DFT results

According to r²SCAN, Ru₃Ni₂ (Immm, orthorhombic) has a theoretical band gap of 0.00 eV.
According to r2SCAN+SOC, MnCu3Zn4 (P4/mmm) (-0.75% biaxial strain in the (100) plane) has a theoretical band gap of 0.00 eV.
According to SOGGA, Ti₅Sc₃P₈ (R3̄m, rhombohedral) has a theoretical band gap of 0.00 eV.
At the r²SCAN level, Mg3BeZn2S6 (Cm) shows a theoretical band gap of 3.71 eV.
According to MS2, Tl₂S (P3̄m1, trigonal) (in the Tl₂Se lattice) has a theoretical band gap of 0.00 eV. In the lab, unstrained Tl2S (R-3) shows a band gap of 1.2 eV.
According to GW (G₀W₀@r2SCAN), CdNa₂GeSe₃Te (Cm, monoclinic) (in the Ag₂CdGeSe₃Te lattice) has a theoretical band gap of 2.24 eV.
At the HSE06 level, Zr₂PbBa₂O₇ (I4/mmm, tetragonal) (at 10 GPa) shows a theoretical band gap of 4.94 eV.
At the GW (G₀W₀@PBE) level, Pb₂ZrCaO₆ (P4mm, tetragonal) shows a theoretical band gap of 1.52 eV.
According to N12, RhAuS₂ (P6₃/mmc, hexagonal) has a theoretical band gap of 0.78 eV.
According to WC, Ba2PbAl (R3m) has a theoretical band gap of 0.00 eV.
According to LDA, Ga₄Ag₂YCa (Amm2, orthorhombic) (ε_[100] = -4.5%, uniaxial) has a theoretical band gap of 0.00 eV.
At the HLE17 level, Pd2Cu7Sn3 (Imm2) shows a theoretical band gap of 0.00 eV.
According to HSE06, CrCaF₆ (R3̄m, rhombohedral) (remark: doubtful: the run may have ended in a false, metastable or unconverged electronic or spin state) has a theoretical band gap of 0.00 eV.
According to HSE06, Zr2Nb2C3 (C2/m) has a theoretical band gap of 0.00 eV.
At the LC-ωPBE level, Y3O4At (P4/mmm) shows a theoretical band gap of 8.24 eV.
According to PBEsol, Zn₅Ag (Cmmm, orthorhombic) ((001) in-plane biaxial strain of +2.4%, no out-of-plane cell relaxation) has a theoretical band gap of 0.00 eV.